DFT results

* methylated a-SiO<sub>2</sub> (SiOCH model) with 2.8 Si-CH<sub>3</sub> and 1.4 OH per nm², reaction O-[C3H9Si]* + AlH3(NMe3) → O-AlH2(NMe3)* + [C3H9Si]H (AlH3(NMe3) = trihydrido(trimethylamine)aluminium) at a full inhibitor layer of (dimethylamino)trimethylsilane (bound by SiMe3(NMe2) + H* → SiC3H9* + C2H7N; 0.7 per nm²), 1.45 nm² periodic slab model: optB88-vdW//r2SCAN+rVV10 (remark: not checked against measurements; one patch of a glass that a learned potential made; the slab may have a lower form) reaction energy to the adsorbed products, relative to the separated reactants -1.06 eV, overall reaction energy, separated reactants to separated products -0.64 eV
* amorphous HfO2 with 6.7 OH per nm², reaction Hf(NMe2)4 → HfC8H24N4(H)* (in which the surface's O-H bond parts, with what it took from the surface in brackets; Hf(NMe2)4 = tetrakis(dimethylamido)hafnium) at a full inhibitor layer of (3-aminopropyl)triethoxysilane (bound by APTES + H* → SiC7H18NO2* + C2H6O; 1.7 per nm²), 1.19 nm² cell: HSE06-D3(BJ)//r2SCAN+rVV10 (remark: not checked against measurements; one patch of a glass that a learned potential made) reaction energy to the adsorbed products, relative to the separated reactants -0.37 eV
* OH-covered wurtzite CoO(0001) (5.7 bridging OH/nm²) as a model for the native oxide on Co, reaction O-H* + HfCp2Me2 → O-Hf(C5H5)Me2* + CpH (HfCp2Me2 = bis(cyclopentadienyl)dimethylhafnium), 1.40 nm² periodic slab model: HSE06-D3(BJ)//r2SCAN+rVV10 (remark: not checked against measurements) reaction energy to the adsorbed products, relative to the separated reactants -1.18 eV, overall reaction energy, separated reactants to separated products -0.72 eV, energy cost of desorbing the volatile by-product 0.46 eV
* bare TiN(100), reaction RuO4 → RuO3* + O* at a full inhibitor layer of diethyl sulfide (bound by Et2S → C2H5S* + C2H5*; 2.2 per nm²), 1.78 nm² cell: r2SCAN+rVV10 (remark: not checked against measurements; other bonds change too) reaction energy to the adsorbed products, relative to the separated reactants -6.15 eV
* W(110) (clean surface), reaction Mo(cht)(CO)3 → C10H7MoO3* + H* (by C-H scission; Mo(cht)(CO)3 = tricarbonyl(cycloheptatriene)molybdenum) at a full inhibitor layer of ethanol (bound by EtOH → C2H5O* + ½ H2; 6.7 per nm²), less one molecule per cell,, 1.48 nm² periodic slab model: r2SCAN+rVV10 (remark: not checked against measurements; the inhibitors move aside, over an unknown barrier; the reference layer relaxed to a lower form) reaction energy to the adsorbed products, relative to the separated reactants 0.63 eV
* bare Cu(111), reaction C3H4F3S* → C3H4F3* + S* at a full inhibitor layer of CF3C2H4SH (bound by CF3C2H4SH → C3H4SF3* + ½ H2; 6.1 per nm²), 1.48 nm² cell: rev-vdW-DF2//r2SCAN+rVV10 (remark: r2SCAN+rVV10 missed its lab check on layers' densities and losses; the products may lie far above their lowest places) reaction energy ΔE, products in the adsorbed state 1.24 eV
* bare cubic TaN(100), distorted, reaction Hf(NMe2)4 → C8H23HfN4* + H* (by C-H scission, on the surface's metal atoms; Hf(NMe2)4 = tetrakis(dimethylamido)hafnium) at a full inhibitor layer of (dimethylamino)trimethylsilane (bound by SiMe3(NMe2) → SiC5H14N* + ½ H2; 1.9 per nm²), 1.54 nm² cell: r2SCAN+rVV10 (remark: not checked against measurements; its electronic state is in doubt; the ideal slab's distortion is peculiar to this cell) reaction energy to the adsorbed products, relative to the separated reactants -1.62 eV
* Cu<sub>2</sub>O(100) with 5.6 bridging OH/nm² (model of native copper oxide), reaction O-H* + MoO2(acac)2 → O-MoO(OH)(acac)2* (MoO2(acac)2 = bis(acetylacetonato)dioxomolybdenum), 1.43 nm² periodic slab model: optB88-vdW//r2SCAN+rVV10 (remark: not checked against measurements) ΔE<sub>r</sub> for forming the adsorbed products from the non-interacting reactants, with the surface annealed -1.53 eV
* (2×1)-reconstructed Si(100) with each dimer capped by one NH<sub>2</sub> and one H (NH<sub>2</sub> groups all on the same side of the row), reaction Mo(CO)6 → Mo(CO)5* + CO, 1.18 nm² periodic slab model: r2SCAN+rVV10 (remark: not checked against measurements) reaction energy to the adsorbed products, relative to the separated reactants 0.15 eV, overall reaction energy, separated reactants to separated products 0.30 eV, energy cost of desorbing the volatile by-product 0.15 eV
* amorphous MoO3 with 4.1 OH per nm² (a model of molybdenum's native oxide), carrying the product of O-H* + Ru(tmm)(CO)3 → O-Ru(CO)3(tmm·H)*, reaction Ru(CO)3(tmm·H)* + H2 → Ru(CO)2(tmm·H)(H2)* + CO, 1.46 nm² periodic slab model: r2SCAN+rVV10 (remark: not checked against measurements; one patch of a glass that a learned potential made) reaction energy to the adsorbed products, relative to the separated reactants 0.82 eV, overall reaction energy, separated reactants to separated products 1.04 eV, energy cost of desorbing the volatile by-product 0.22 eV
* bare Pnma-NiSi(010) (b < a, c), reaction Hf(NEtMe)4 → C12H31HfN4* + H* (by C-H scission; Hf(NEtMe)4 = tetrakis(ethylmethylamido)hafnium), 2.26 nm² periodic slab model: r2SCAN+rVV10 (remark: not checked against measurements; the slab has a lower form) reaction energy to the adsorbed products, relative to the separated reactants -2.53 eV
* hydroxylated monoclinic ZrO2(-111), with 4.5 bridging OH per nm², carrying the product of O-H* + Ru(dmpd)2 → O-Ru(dmpd)* + Hdmpd, reaction Ru(dmpd)* + H2 → RuH* + Hdmpd, 1.33 nm² periodic slab model: optB88-vdW//r2SCAN+rVV10 (remark: not checked against measurements; a structure isn't fully relaxed; the precursor's own reaction is doubtful) overall reaction energy, separated reactants to separated products 3.27 eV, energy cost of desorbing the volatile by-product 3.04 eV
* bare Ru(0001), reaction Rh(acac)3 → C15H20O6Rh* + H* (by C-H scission; Rh(acac)3 = tris(acetylacetonato)rhodium), 1.57 nm² cell: optB88-vdW//r2SCAN+rVV10 (remark: not checked against measurements) ΔE<sub>r</sub> for forming the adsorbed products from the non-interacting reactants, with the surface annealed -3.27 eV
* Ir(111) (clean surface), reaction RuCp2 → Ru(C5H5)* + C5H5* (RuCp2 = bis(cyclopentadienyl)ruthenium), 1.02 nm² periodic slab model: RPBE//r2SCAN+rVV10 (remark: not checked against measurements) reaction energy to the adsorbed products, relative to the separated reactants -0.31 eV
* bare WC(0001), ending in W, reaction MoO2Cl2 → MoO2Cl* + Cl* at a full inhibitor layer of aniline (bound by aniline → C6H6N* + ½ H2; 3.4 per nm²), less one molecule per cell,, 0.88 nm² cell: optB88-vdW//r2SCAN+rVV10 (remark: not checked against measurements; the layer has a lower form) reaction energy to the adsorbed products, relative to the separated reactants -4.91 eV